| formula | case | method | remark | ε(+2/+1) − E_VBM (orthorhombic HfO2) [eV] |
|---|---|---|---|---|
| V_O near the orthorhombic HfO2(100)/amorphous SiO2 interface | located 0.7 Å inside the orthorhombic HfO2 layer from interface 1 | r2SCAN | one site in one model; a metastable level in HSE06; the defect moves or rebonds away from this site; the same calculation in HSE06 missed its lab check | 4.78 |